DFT results

polar orthorhombic (Pca21) Hf0.5Zr0.5O2 with Al on 6.25% of the cation sites and Ta on 6.25% of the cation sites, (001) film at -2% biaxial strain, one quasi-random Hf14Zr14Al2Ta2O64 cell, single domain, axis 1 the long one and 3 along the polarization as counted from fluorite / DFT-PBEsol (remark: not checked against measurements) / piezoelectric stress coefficient e33: -0.79 C/m2 / piezoelectric stress coefficient e31: -1.26 C/m2 / piezoelectric stress coefficient e32: -1.68 C/m2 / piezoelectric stress coefficient e15: -0.25 C/m2 / piezoelectric stress coefficient e24: 0.65 C/m2
wurtzite Al0.67Sc0.33N with Ga on 33.3% of the cation sites, stress-free, one quasi-random Sc16Al16Ga16N48 cell, single domain / DFT (LDA) (remark: not checked against measurements) / piezoelectric stress coefficient e33: 2.26 C/m2 / piezoelectric stress coefficient e31: -0.69 C/m2 / piezoelectric stress coefficient e15: -0.28 C/m2 / piezoelectric stress constant e31,f of a clamped thin film: -2.12 C/m2
Pca2₁ HfO₂ with 6.25% Ti on the cation sites, (001)-oriented film, ε = -3% (biaxial), one Hf₃₀Ti₂O₆₄ special quasirandom structure, monodomain, x1 along the long cell axis, x3 along P referenced to fluorite / DFT-PBEsol (remark: not checked against measurements) / piezoelectric stress coefficient e33: -0.30 C/m2 / piezoelectric stress coefficient e31: -0.77 C/m2 / piezoelectric stress coefficient e32: -1.64 C/m2 / piezoelectric stress coefficient e15: 0.01 C/m2 / piezoelectric stress coefficient e24: 0.95 C/m2
w-Al₀.₇₅Sc₀.₂₅N with mutually compensating cation and nitrogen vacancies (2.08% and 2.08% of the respective sublattices), stress-free, Al₃₅Sc₁₂N₄₇ SQS supercell, one configuration, monodomain / DFT (LDA) / piezoelectric stress coefficient e33: 2.75 C/m2 / piezoelectric stress coefficient e31: -0.69 C/m2 / piezoelectric stress coefficient e15: -0.24 C/m2 / piezoelectric stress constant e31,f of a clamped thin film: -2.49 C/m2
ZrO₂:Ca (Pca2₁, 3.12% cation-site substitution, 1.56% of O sites vacant for charge balance), (111)-oriented film, ε = +3% (biaxial), one Zr₃₁CaO₆₃ special quasirandom structure, monodomain, x1 along the long cell axis, x3 along P referenced to fluorite / DFT (r2SCAN) (remark: not checked against measurements; the polar phase is strongly distorted) / piezoelectric stress coefficient e33: -1.49 C/m2 / piezoelectric stress coefficient e31: -3.42 C/m2 / piezoelectric stress coefficient e32: -2.82 C/m2 / piezoelectric stress coefficient e15: -0.34 C/m2 / piezoelectric stress coefficient e24: 0.98 C/m2
wurtzite ZnO with Be on 25% of the cation sites, (0001) film at 0% biaxial strain, one quasi-random Zn36Be12O48 cell, single domain / r2SCAN+rVV10 (remark: not checked against measurements) / piezoelectric stress coefficient e33: 1.13 C/m2 / piezoelectric stress coefficient e31: -0.60 C/m2 / piezoelectric stress coefficient e15: -0.44 C/m2 / piezoelectric stress constant e31,f of a clamped thin film: -1.12 C/m2
polar orthorhombic (Pca21) HfO2 with Ce on 6.25% of the cation sites, (111) film at -1% biaxial strain, one quasi-random Hf30Ce2O64 cell, single domain, axis 1 the long one and 3 along the polarization as counted from fluorite / DFT (r2SCAN) (remark: not checked against measurements) / piezoelectric stress coefficient e33: -1.40 C/m2 / piezoelectric stress coefficient e31: -1.54 C/m2 / piezoelectric stress coefficient e32: -1.43 C/m2 / piezoelectric stress coefficient e15: -0.19 C/m2 / piezoelectric stress coefficient e24: 0.66 C/m2
wurtzite GaN co-doped with Zn (8.33% of cation sites) and Hf (8.33% of cation sites), (0001) growth plane, 0% biaxial strain, one quasi-random Ga₄₀Zn₄Hf₄N₄₈ simulation cell, free of domain walls / DFT (r2SCAN) (remark: not checked against measurements) / piezoelectric stress coefficient e33: 1.11 C/m2 / piezoelectric stress coefficient e31: -0.47 C/m2 / piezoelectric stress coefficient e15: -0.26 C/m2 / piezoelectric stress constant e31,f of a clamped thin film: -0.82 C/m2
polar orthorhombic (Pca21) ZrO2 with Be on 3.12% of the cation sites and compensating vacancies on 1.56% of the O sites, (001) film at +2% biaxial strain, one quasi-random Zr31BeO63 cell, single domain, axis 1 the long one and 3 along the polarization as counted from fluorite / DFT (LDA) (remark: not checked against measurements) / piezoelectric stress coefficient e33: -2.74 C/m2 / piezoelectric stress coefficient e31: -2.04 C/m2 / piezoelectric stress coefficient e32: -2.05 C/m2 / piezoelectric stress coefficient e15: -0.10 C/m2 / piezoelectric stress coefficient e24: 0.61 C/m2
wz-Al₀.₇₅Sc₀.₂₅N with Zr and compensating vacancies on 18.8% and 6.25% of the cation lattice sites, respectively, stress-free, Al₂₄Sc₁₂Zr₉N₄₈ SQS supercell, one configuration, monodomain / DFT-PBEsol (remark: not checked against measurements) / piezoelectric stress coefficient e33: 3.82 C/m2 / piezoelectric stress coefficient e31: -0.87 C/m2 / piezoelectric stress coefficient e15: -0.08 C/m2 / piezoelectric stress constant e31,f of a clamped thin film: -4.10 C/m2
wurtzite Al0.75Sc0.25N with Be on 2.08% of the cation sites and O on 2.08% of the anion sites, stress-free, one quasi-random Al35Sc12BeN47O cell, single domain / hybrid DFT (HSE06) (remark: not checked against measurements) / piezoelectric stress coefficient e33: 2.29 C/m2 / piezoelectric stress coefficient e31: -0.69 C/m2 / piezoelectric stress coefficient e15: -0.25 C/m2 / piezoelectric stress constant e31,f of a clamped thin film: -1.91 C/m2
wurtzite Al₀.₇₅Sc₀.₂₅N co-doped with Zn (4.17% of cation sites) and Si (4.17% of cation sites), stress-free, Al₃₂Sc₁₂Si₂Zn₂N₄₈ SQS supercell, one configuration, monodomain / r2SCAN+rVV10 (remark: not checked against measurements) / piezoelectric stress coefficient e33: 2.20 C/m2 / piezoelectric stress coefficient e31: -0.70 C/m2 / piezoelectric stress coefficient e15: -0.29 C/m2 / piezoelectric stress constant e31,f of a clamped thin film: -1.83 C/m2
Hf₀.₅Zr₀.₅O₂:(Lu,Ta) in the polar Pca2₁ phase, on 6.25% and 6.25% of cation sites respectively, at zero stress, single quasirandom Hf₁₄Zr₁₄Lu₂Ta₂O₆₄ supercell without domain walls, tensor axes: 1 long axis, 3 along P (P = 0 in fluorite) / DFT (LDA) (remark: not checked against measurements) / piezoelectric stress coefficient e33: -1.57 C/m2 / piezoelectric stress coefficient e31: -1.28 C/m2 / piezoelectric stress coefficient e32: -1.47 C/m2 / piezoelectric stress coefficient e15: -0.17 C/m2 / piezoelectric stress coefficient e24: 0.75 C/m2
Hf₀.₅Zr₀.₅O₂:(Ga,Nb) in the polar Pca2₁ phase, on 12.5% and 12.5% of cation sites respectively, at zero stress, single quasirandom Hf₁₂Zr₁₂Ga₄Nb₄O₆₄ supercell without domain walls, tensor axes: 1 long axis, 3 along P (P = 0 in fluorite) / DFT (r2SCAN) (remark: not checked against measurements; the polar phase is strongly distorted; functionals disagree widely) / piezoelectric stress coefficient e33: -3.68 C/m2
HfO₂:Sm (Pca2₁, 18.8% cation-site substitution, 4.69% of O sites vacant for charge balance), at zero stress, single quasirandom Hf₂₆Sm₆O₆₁ supercell without domain walls, tensor axes: 1 long axis, 3 along P (P = 0 in fluorite) / DFT (LDA) (remark: not checked against measurements; the polar phase is strongly distorted) / piezoelectric stress coefficient e33: -0.77 C/m2 / piezoelectric stress coefficient e31: 0.04 C/m2 / piezoelectric stress coefficient e32: -0.20 C/m2 / piezoelectric stress coefficient e15: 0.22 C/m2 / piezoelectric stress coefficient e24: 0.59 C/m2
orthorhombic Pca2₁ Hf₀.₅Zr₀.₅O₂, (011)-oriented film, ε = +3% (biaxial), one Hf₁₆Zr₁₆O₆₄ special quasirandom structure, monodomain, x1 along the long cell axis, x3 along P referenced to fluorite / DFT (r2SCAN) (remark: not checked against measurements) / piezoelectric stress coefficient e33: -2.47 C/m2 / piezoelectric stress coefficient e31: -5.28 C/m2 / piezoelectric stress coefficient e32: -2.73 C/m2 / piezoelectric stress coefficient e15: -0.89 C/m2 / piezoelectric stress coefficient e24: 0.45 C/m2
ZrO₂:Pb (Pca2₁, 3.12% cation-site substitution, 1.56% of O sites vacant for charge balance), at zero stress, single quasirandom Zr₃₁PbO₆₃ supercell without domain walls, tensor axes: 1 long axis, 3 along P (P = 0 in fluorite) / DFT (LDA) (remark: not checked against measurements) / piezoelectric stress coefficient e33: -1.72 C/m2 / piezoelectric stress coefficient e31: -1.22 C/m2 / piezoelectric stress coefficient e32: -1.88 C/m2 / piezoelectric stress coefficient e15: -0.17 C/m2 / piezoelectric stress coefficient e24: 0.75 C/m2
wurtzite AlN co-doped with Be (4.17% of cation sites) and Sn (4.17% of cation sites), stress-free, Al₄₄Be₂Sn₂N₄₈ SQS supercell, one configuration, monodomain / DFT (LDA) (remark: not checked against measurements) / piezoelectric stress coefficient e33: 1.63 C/m2 / piezoelectric stress coefficient e31: -0.65 C/m2 / piezoelectric stress coefficient e15: -0.36 C/m2 / piezoelectric stress constant e31,f of a clamped thin film: -1.15 C/m2
wurtzite GaN co-doped with Zn (16.7% of cation sites) and Si (16.7% of cation sites), stress-free, Ga₃₂Zn₈Si₈N₄₈ SQS supercell, one configuration, monodomain / DFT-PBEsol (remark: not checked against measurements) / piezoelectric stress coefficient e33: 0.72 C/m2 / piezoelectric stress coefficient e31: -0.42 C/m2 / piezoelectric stress coefficient e15: -0.29 C/m2 / piezoelectric stress constant e31,f of a clamped thin film: -0.60 C/m2
HfO₂:Cr (Pca2₁, 12.5% cation-site substitution, 3.12% of O sites vacant for charge balance), at zero stress, single quasirandom Hf₂₈Cr₄O₆₂ supercell without domain walls, tensor axes: 1 long axis, 3 along P (P = 0 in fluorite) / DFT-PBEsol (remark: not checked against measurements) / piezoelectric stress coefficient e33: -1.05 C/m2 / piezoelectric stress coefficient e31: -1.12 C/m2 / piezoelectric stress coefficient e32: -1.14 C/m2 / piezoelectric stress coefficient e15: -0.16 C/m2 / piezoelectric stress coefficient e24: 0.53 C/m2
wurtzite-structure AlN with 33.3% of its cation sites occupied by Yb, stress-free, Al₃₂Yb₁₆N₄₈ SQS supercell, one configuration, monodomain / DFT (r2SCAN) (remark: not checked against measurements) / piezoelectric stress coefficient e33: 2.12 C/m2 / piezoelectric stress coefficient e31: -0.73 C/m2 / piezoelectric stress coefficient e15: -0.32 C/m2 / piezoelectric stress constant e31,f of a clamped thin film: -1.89 C/m2
wurtzite-structure GaN with 8.33% of its cation sites occupied by La, (0001) growth plane, -3% biaxial strain, one quasi-random Ga₄₄La₄N₄₈ simulation cell, free of domain walls / DFT-PBEsol (remark: not checked against measurements) / piezoelectric stress coefficient e33: 0.52 C/m2 / piezoelectric stress coefficient e31: -0.73 C/m2 / piezoelectric stress coefficient e15: -0.55 C/m2 / piezoelectric stress constant e31,f of a clamped thin film: -0.90 C/m2
wurtzite-structure Al₀.₇₅Sc₀.₂₅N with 8.33% of its cation sites occupied by In, stress-free, Al₃₂Sc₁₂In₄N₄₈ SQS supercell, one configuration, monodomain / hybrid DFT (HSE06) (remark: not checked against measurements) / piezoelectric stress coefficient e33: 2.07 C/m2 / piezoelectric stress coefficient e31: -0.67 C/m2 / piezoelectric stress coefficient e15: -0.29 C/m2 / piezoelectric stress constant e31,f of a clamped thin film: -1.72 C/m2
wurtzite AlN co-doped with In (16.7% of cation sites) and Y (16.7% of cation sites), stress-free, Al₃₂In₈Y₈N₄₈ SQS supercell, one configuration, monodomain / DFT-PBEsol (remark: not checked against measurements) / piezoelectric stress coefficient e33: 1.69 C/m2 / piezoelectric stress coefficient e31: -0.67 C/m2 / piezoelectric stress coefficient e15: -0.43 C/m2 / piezoelectric stress constant e31,f of a clamped thin film: -1.41 C/m2
Hf₀.₅Zr₀.₅O₂:(Sc,Ta) in the polar Pca2₁ phase, on 6.25% and 6.25% of cation sites respectively, at zero stress, single quasirandom Hf₁₄Zr₁₄Sc₂Ta₂O₆₄ supercell without domain walls, tensor axes: 1 long axis, 3 along P (P = 0 in fluorite) / DFT-PBEsol (remark: not checked against measurements) / piezoelectric stress coefficient e33: -1.42 C/m2 / piezoelectric stress coefficient e31: -1.69 C/m2 / piezoelectric stress coefficient e32: -1.58 C/m2 / piezoelectric stress coefficient e15: -0.28 C/m2 / piezoelectric stress coefficient e24: 0.72 C/m2
ZrO₂:Sb (Pca2₁, 18.8% cation-site substitution, 4.69% of O sites vacant for charge balance), at zero stress, single quasirandom Zr₂₆Sb₆O₆₁ supercell without domain walls, tensor axes: 1 long axis, 3 along P (P = 0 in fluorite) / r2SCAN+rVV10 (remark: not checked against measurements) / piezoelectric stress coefficient e33: -0.92 C/m2 / piezoelectric stress coefficient e31: -1.51 C/m2 / piezoelectric stress coefficient e32: -1.27 C/m2 / piezoelectric stress coefficient e15: -0.39 C/m2 / piezoelectric stress coefficient e24: 0.47 C/m2
Al,Ce-codoped polar orthorhombic (Pca2_1) HfO₂ with Al on 6.25% and Ce on 3.12% of the cation sites and compensating vacancies on 1.56% of the O sites, at zero stress, single quasirandom Hf₂₉Al₂CeO₆₃ supercell without domain walls, tensor axes: 1 long axis, 3 along P (P = 0 in fluorite) / r2SCAN+rVV10 (remark: not checked against measurements) / piezoelectric stress coefficient e33: -1.56 C/m2 / piezoelectric stress coefficient e31: -1.47 C/m2 / piezoelectric stress coefficient e32: -1.44 C/m2 / piezoelectric stress coefficient e15: -0.18 C/m2 / piezoelectric stress coefficient e24: 0.68 C/m2
wurtzite Al0.75Sc0.25N with Ti on 8.33% of the cation sites and C on 8.33% of the anion sites, stress-free, one quasi-random Al32Sc12Ti4C4N44 cell, single domain / DFT-PBEsol (remark: not checked against measurements) / piezoelectric stress coefficient e33: 2.81 C/m2 / piezoelectric stress coefficient e31: -0.75 C/m2 / piezoelectric stress coefficient e15: -0.21 C/m2 / piezoelectric stress constant e31,f of a clamped thin film: -2.66 C/m2
HfO₂:(La,Nb) in the polar Pca2₁ phase, on 6.25% and 6.25% of cation sites respectively, at zero stress, single quasirandom Hf₂₈La₂Nb₂O₆₄ supercell without domain walls, tensor axes: 1 long axis, 3 along P (P = 0 in fluorite) / r2SCAN+rVV10 (remark: not checked against measurements) / piezoelectric stress coefficient e33: -1.62 C/m2 / piezoelectric stress coefficient e31: -1.93 C/m2 / piezoelectric stress coefficient e32: -1.53 C/m2 / piezoelectric stress coefficient e15: -0.28 C/m2 / piezoelectric stress coefficient e24: 0.69 C/m2
polar orthorhombic (Pca21) ZrO2 with K on 6.25% of the cation sites and compensating vacancies on 4.69% of the O sites, stress-free, one quasi-random Zr30K2O61 cell, single domain, axis 1 the long one and 3 along the polarization as counted from fluorite / DFT-PBEsol (remark: not checked against measurements; a more distorted form of the stress-free polar phase is lower) / piezoelectric stress coefficient e33: -1.20 C/m2 / piezoelectric stress coefficient e31: -1.18 C/m2 / piezoelectric stress coefficient e32: -1.78 C/m2 / piezoelectric stress coefficient e15: -0.20 C/m2 / piezoelectric stress coefficient e24: 0.53 C/m2
La,Al-codoped polar orthorhombic (Pca2_1) ZrO₂ with La on 6.25% and Al on 6.25% of the cation sites and compensating vacancies on 3.12% of the O sites, at zero stress, single quasirandom Zr₂₈La₂Al₂O₆₂ supercell without domain walls, tensor axes: 1 long axis, 3 along P (P = 0 in fluorite) / r2SCAN+rVV10 (remark: not checked against measurements; the polar phase is strongly distorted) / piezoelectric stress coefficient e33: -1.59 C/m2 / piezoelectric stress coefficient e31: 0.27 C/m2 / piezoelectric stress coefficient e32: -2.31 C/m2 / piezoelectric stress coefficient e15: 0.10 C/m2 / piezoelectric stress coefficient e24: 1.12 C/m2
polar orthorhombic (Pca21) Hf0.5Zr0.5O2 with La on 6.25% of the cation sites, Al on 6.25% of the cation sites and compensating vacancies on 3.12% of the O sites, stress-free, one quasi-random Hf14Zr14La2Al2O62 cell, single domain, axis 1 the long one and 3 along the polarization as counted from fluorite / r2SCAN+rVV10 (remark: not checked against measurements; the polar phase is strongly distorted) / piezoelectric stress coefficient e33: -1.52 C/m2 / piezoelectric stress coefficient e31: -0.19 C/m2 / piezoelectric stress coefficient e32: -1.90 C/m2 / piezoelectric stress coefficient e15: -0.06 C/m2 / piezoelectric stress coefficient e24: 0.93 C/m2